PBEsol run on IrAl2 (space group Cmcm), (0 0 1) face, 7.1 Å slab finished: work function = 4.49 eV
r2SCAN run on RbKSc2As2O (space group I4mm), (1 0 0) face, 4.3 Å slab finished: calculated smallest direct gap = 1.066 eV
r2SCAN run on In6AlN7 (space group R3m), substitutional germanium on the nitrogen site (site 5 of 7), 3.57% Ge doping (remark: doubtful: the moment doesn't fit the electron count, so bands are partly filled on this k-mesh) finished: net spin moment of the cell = 0.556 μB, largest spin moment on one atom = 0.143 μB
PBEsol run on ordered YIn0.5Al0.5N2 (space group Pm), neutral nitrogen vacancy defect (site 4 of 4), 32 atoms/cell finished: mean outward shift of the defect site's first shell of neighbours = -0.076 Å, largest shift of a host atom = 0.170 Å
PBEsol run on beta-Mn-type Mo3Al2C, substitutional tin on the aluminum site, 1 of 16 replaced finished: substitution energy = 1.16 eV
HSE06+D3(BJ) run on Ti2Sn3S6Se4 (space group C2/m) (remark: doubtful: it includes the strain energy of another functional's geometry) finished: formation energy = -0.79 eV/atom
PBEsol run on Ag5InSn (space group C2/c), neutral Sn-on-In antisite, 28-atom cell finished: density of states within about 0.4 eV of the Fermi level = 0.260 states/eV per atom
r2SCAN run on NaAgF6 (space group R-3), substitutional magnesium on the sodium site, 1 of 4 replaced finished: net spin moment of the cell = 1 μB, largest spin moment on one atom = 0.145 μB
r²SCAN+rVV10 run on ScCo4Al8 (space group I4/mmm), neutral scandium antisite on the cobalt site, vs. pure elements, 26 atoms/cell finished: formation energy = 2.01 eV
HSE06 run on LaAgO (space group P4/nmm) finished: calculated gap between filled and empty levels = 0.000 eV
r2SCAN run on La2Cu4AsP3 (space group Amm2) finished: density of states within about 0.4 eV of the Fermi level = 0.357 states/eV per atom, energy of mixing from LaCu2P2 and LaCu2As2 in the I4/mmm structure = 1.178 meV/atom
r²SCAN+D3(BJ)-ATM run on MgBiO3 (space group R-3), neutral interstitial lithium, vs. pure elements, 70 atoms/cell (remark: doubtful: this method may have relaxed the cell to another structure than the given one) finished: formation energy = -2.28 eV
LDA run on PtPd6Cu (space group Fm-3m), neutral Pd vacancy, 32-atom cell, from the pure elements (remark: doubtful: it includes the strain energy of another functional's geometry) finished: formation energy = 1.98 eV
r2SCAN run on A15 V3Sn (space group Pm-3n), substitutional indium on the vanadium site, 1 of 24 replaced finished: lattice constant a = 4.963 Å, mean distance from the doped site to its 14 nearest neighbours = 2.968 Å, change in volume per atom = 1.736 %
PBEsol run on RuRhNi2 (space group I-4m2), (1 0 0) face, 3.6 Å slab finished: surface energy = 2.85 J/m2
HSE06 run on LuAgTe2 (space group P-421m) finished: formation energy = -1.06 eV/atom
MS1 run on dinickel boride (space group Pnma), (0 0 1) face, 6.2 Å slab (remark: doubtful: it includes the strain energy of another functional's geometry) finished: surface energy = 2.44 J/m2
r2SCAN run on Sc8As3SeS4 (space group R-3m), substitutional phosphorus on the arsenic site, 1 of 6 replaced finished: lattice constant a = 7.554 Å, lattice constant c = 18.45 Å, mean distance from the doped site to its 6 nearest neighbours = 2.610 Å, change in volume per atom = -0.486 %
HISS run on Ba2Pt3Zn6 (space group P-62m), (10-10) face, 20.3 Å slab finished: work function = 2.81 eV
WC run on ZrFe3B2 (space group P6/mmm) finished: density of states within about 0.4 eV of the Fermi level = 0.833 states/eV per atom, spin polarisation near the Fermi level = -37.47 %, largest spin moment on one atom = 0.915 μB
r2SCAN run on Sc5In2Al (space group I4/mmm), (1 0 0) face, 8.9 Å slab finished: density of states within about 0.2 eV of the Fermi level = 1.294 states/eV per atom
Stillinger-Weber (force field) run on ordered Cd0.75Zn0.25S0.75Te0.25 (space group R3m) finished: volume = 25.6 Å³/atom
HSE06 run on Ga3PAs2 (space group P3m1), neutral arsenic vacancy defect (site 1 of 4), 36 atoms/cell (remark: doubtful) finished: net spin moment of the cell = 1 μB, largest spin moment on one atom = 0.126 μB
SG4 run on Y2Rh2Zn (space group C2/c), (0 1 0) face, 8.0 Å slab (remark: doubtful: it includes the strain energy of another functional's geometry) finished: surface energy = 1.59 J/m2
vdW-DF run on ordered Zr0.6Ti0.4O (space group C2/m) (remark: doubtful: it includes the strain energy of another functional's geometry) finished: formation energy = -2.65 eV/atom
AM05 run on ordered Mg0.25Hg0.5Zn0.25S (space group R3m), (11-20) face, 8.0 Å slab (remark: doubtful: it includes the strain energy of another functional's geometry) finished: surface energy = 0.34 J/m2
HISS run on TiPt3 (space group I4/mmm), (1 0 0) face, 3.9 Å slab (remark: doubtful: it includes the strain energy of another functional's geometry) finished: surface energy = 2.40 J/m2
r2SCAN run on PdNiF6 (space group R-3), (10-10) face, 7.1 Å slab finished: mean distance to the nearest neighbour = 1.865 Å, distance between the film's outermost nuclei = 7.700 Å, shortest distance between two atoms = 1.723 Å
optB86b-vdW run on MgCr5S8 (space group I-4m2), neutral Mg interstitial, 28-atom cell, from the pure elements (remark: doubtful: it includes the strain energy of another functional's geometry) finished: formation energy = -0.98 eV
r2SCAN run on AgIBr2 (space group C2/m) finished: formation energy = -0.41 eV/atom
PET-OMat-S (machine-learned potential) run on ScAu3 (space group Pmmn), (1 0 0) face, 7.2 Å slab finished: surface energy = 0.96 J/m2
PBEsol+SOC run on α-beryllium oxide, substitutional antimony on the beryllium site, 1 of 24 replaced finished: net spin moment of the cell = 0.978 μB, largest spin moment on one atom = 0.277 μB, largest orbital moment on one atom, in size = 0.235 μB